Simulation summary

When orthorhombic CdVO3 (space group Cmcm, no. 63) is calculated with MACE-MPA-0 (machine-learned potential), the lowest optical phonon frequency at Γ (imaginary shown as negative) is 61.24 cm⁻¹. When trigonal AuCu2 (space group P-3m1, no. 164) (uniaxially strained by -1% along [0001]) is calculated with DFT (LDA), the lowest optical phonon frequency at Γ (imaginary shown as negative) is 80.73 cm⁻¹. We ran DFT-PBE on Ga5AlN6 (space group Cm) and found that its lowest optical phonon frequency at Γ (imaginary shown as negative) is 120.8 cm⁻¹, its direction-averaged optical dielectric constant is 5.707 and its direction-averaged n(0) is 2.389. When tetragonal ordered BaZr0.5Ti0.5O3 (space group P4mm, no. 99) (uniaxially strained by +2% along [100]) is calculated with DFT (LDA), the lowest optical phonon frequency at Γ (imaginary shown as negative) is 87.76 cm⁻¹. When tetragonal TiRu2Al (space group P4/mmm, no. 123) is calculated with DFT (LDA), the lowest optical phonon frequency at Γ (imaginary shown as negative) is 159.8 cm⁻¹. When cubic SrCo2 (space group Fd-3m, no. 227) (constrained to the SrRh2 lattice) is calculated with DFT-r2SCAN, the lowest optical phonon frequency at Γ (imaginary shown as negative) is -66.92 cm⁻¹. We ran PET-OMAD-S (machine-learned potential) on orthorhombic GeSi2 (space group Imm2, no. 44) (P = 2 GPa) and found that its lowest optical phonon frequency at Γ (imaginary shown as negative) is 93.23 cm⁻¹. We ran DFT-PBEsol on monoclinic ordered In0.5Al0.5N (space group Cm, no. 8) and found that its lowest optical phonon frequency at Γ (imaginary shown as negative) is 92.86 cm⁻¹. We ran MACE-MPA-0 (machine-learned potential) on orthorhombic FeCoB (space group Ima2, no. 46) and found that its lowest optical phonon frequency at Γ (imaginary shown as negative) is 149.1 cm⁻¹. We ran DFT-PBEsol on monoclinic ordered Si0.5Ge0.5 (space group P21/m, no. 11) (under biaxial strain of -1% in the (001) plane) and found that its lowest optical phonon frequency at Γ (imaginary shown as negative) is 75.96 cm⁻¹. When cubic MnNiGaSn (space group F-43m, no. 216) is calculated with PET-OMat-S (machine-learned potential), the lowest optical phonon frequency at Γ (imaginary shown as negative) is 84.68 cm⁻¹. When L12 Pt3In is calculated with MACE-MPA-0 (machine-learned potential), the lowest optical phonon frequency at Γ (imaginary shown as negative) is 87.94 cm⁻¹.